Simulation summary

| Compound | Symmetry | Theory | Bulk modulus K [GPa] |
|---|---|---|---|
| ordered Ta₃Ge₀.₅Si₀.₅ | No. 200 | MACE-MPA-0 (machine-learned potential) | 241 |
| ordered Ta₀.₂₅Nb₀.₇₅Se₂ | No. 10 | SevenNet-l3i5 (machine-learned potential) | 74 |